Simulation summary

When K2Mo2O7 (space group P-1) is calculated with DFT (r2SCAN), the Bader partial charge averaged over K sites is 0.89 e, the Bader partial charge averaged over Mo sites is 2.75 e and the Bader partial charge averaged over O sites is -1.04 e.
When Ta6PtAl (space group Pm-3) is calculated with DFT (r2SCAN), the principal EFG component Vzz at the Ta site is -9.93 ×10²¹ V/m², the EFG asymmetry parameter η at the Ta site is 0.82, the Ta quadrupolar coupling magnitude is 761 MHz, the highest zero-field quadrupole resonance frequency of the Ta nuclei is 151 MHz, the principal EFG component Vzz at the Pt site is 0.00 ×10²¹ V/m² and the principal EFG component Vzz at the Al site is 0.00 ×10²¹ V/m².